Computed values

Crystal, Case, Theory, Remark, Optical effective mass of the holes [m_e], Unscreened plasma energy [eV]
"Cd-doped GaAlAs₂ (P-4m2, 1.4×10²¹ cm⁻³, 12.5% of Al sites substituted)", "ordered alloy, periodic array of neutral dopants, at the undoped r2SCAN lattice, no spin-orbit coupling", r2SCAN meta-GGA, "the same calculation in HSE06 missed its lab check; the mass is rough, as the band is strongly mixed", 0.534, 1.88
2H-WSe2 (P63/mmc) with P on 1% of the Se sites (3.2×10²⁰ cm⁻³), "bulk layered crystal, periodic array of neutral dopants, at the undoped r2SCAN+rVV10 lattice, no spin-orbit coupling", TASK on r2SCAN+rVV10 geometries, "the same calculation in HSE06 missed its lab check; the mass is rough, as the band is strongly mixed; the sampled k-points may miss some valleys", 0.910, 0.699